formula; space group; system; method; index of refraction at λ = 193 nm (if hν is below the direct bandgap); double refraction at 193 nm (if that is longer than the direct-gap wavelength)
H2SiCO; Cmc21; gap: G0W0, wavelength: 193, thickness: 500; r2SCAN+rVV10 with independent particles and G0W0's gap, at 193 nm; 1.80; 0.184